Q: What does BEEF-vdW give for tetragonal SnNi₃Y₂Ge₄ (P4̄m2) (lattice fixed to that of Y₂Ni₃AlGe₄)?
A: The D(E) averaged from about 0.2 eV below to about 0.2 eV above E_F is 0.322 states/eV per atom.

Task: estimate the DFT-PBEsol result for trigonal Ni₂Au₇ (P3̄1m).
Answer: average volume per atom 15.7 Å³/atom

Task: estimate the DFT-r2SCAN result for hexagonal Ni₇V (P6̄m2) (lattice fixed to that of HfNi₇) (remark: doubtful).
Answer: net spin moment 0.22 μB per atom

Task: estimate the DFT-r2SCAN result for hexagonal NiMn₄C₂As (P6̄m2).
Answer: net spin moment 1.39 μB per atom

Task: estimate the DFT-r2SCAN result for tetragonal Pd₃Sr₂Sb₄ (P4̄m2) (lattice fixed to that of Sr₂Ni₃Sb₄).
Answer: mean nearest-neighbor separation 2.750 Å and ⟨d⟩ from the Pd site to its 4 NNs 2.576 Å

Task: estimate the DFT-r2SCAN result for orthorhombic MgSiSbAs (I2₁2₁2₁).
Answer: harmonic mean of the directional hole effective masses 0.214 mₑ

Task: estimate the PET-OMAD-S (machine-learned potential) result for cubic Ba₄N₂S (Fd3̄m).
Answer: average volume per atom 30.7 Å³/atom

Q: What does DFT-PBEsol give for tetragonal Sn₂CuLu (P4/nmm)?
A: The elastic stiffness coefficient c44 is 35.63 GPa, the Voigt-Reuss-Hill Poisson ratio ν_VRH is 0.282, the aggregate compressional wave velocity V_P is 3.725 km s⁻¹, the shear sound speed (polycrystalline) is 2.051 km s⁻¹ and the θ_D^el is 247.7 K.

Task: estimate the DFT-r2SCAN result for orthorhombic Na₂SiSe₃ (Cmc2₁) (biaxial ε_∥ = -1%, (001) plane).
Answer: calculated direct band gap 2.881 eV

Task: estimate the DFT-PBEsol result for orthorhombic Au₂Cu₂Ni₅ (Immm) (biaxial ε_∥ = -1%, (001) plane).
Answer: net spin moment 0.19 μB per atom

Q: What does MACE-MPA-0 (machine-learned potential) give for orthorhombic Mo₆NbTa₅ (Immm) (biaxial ε_∥ = -3%, (100) plane)?
A: The average volume per atom is 16.5 Å³/atom.

Q: What does SG4 give for Sn7S2Se2Te3 (R-3m) (+2.4% biaxial strain in the (0001) plane)?
A: The average volume per atom is 27.5 Å³/atom.

Q: What does PET-MAD-S 1.6+D3(BJ) (machine-learned potential) give for chalcopyrite CuBSe₂ (I4̄2d)?
A: The average volume per atom is 16.6 Å³/atom.

Task: estimate the DFT-r2SCAN result for tetragonal BaRb₂SiSe₄ (I4̄2m) (remark: doubtful).
Answer: harmonic mean of the directional hole effective masses 1.523 mₑ

Q: What does DFT-HSE06 give for trigonal Ni₂Fe₇ (P3̄1m)?
A: The D(E) averaged from about 0.2 eV below to about 0.2 eV above E_F is 0.330 states/eV per atom, the spin polarization near the Fermi level is -31.40 % and the largest on-site spin moment is 3.227 μ_B.

Task: estimate the rVV10 result for triclinic C₆H₁₇BiN₂O₅ (P1̄).
Answer: lowest zone-center optical phonon frequency (negative if imaginary) 29.56 cm-1